Computed values

Q: What does BEEF-vdW give for a (001) surface slab of Au5Zn2Ga2 (about 10 Å thick, orientation given in the ordered crystal's axes, with copper in place of the outermost gold)?
A: The density of states within about 0.2 eV of the Fermi level is 0.295 states/eV per atom.

Q: What does r2SCAN give for P incorporated on the S sublattice (PS) (site 1 of 8) in Hf2ZrNbS8 (P3m1, no. 156) (1-in-24 replacement)?
A: The density of states within about 0.4 eV of the Fermi level is 0.281 states/eV per atom.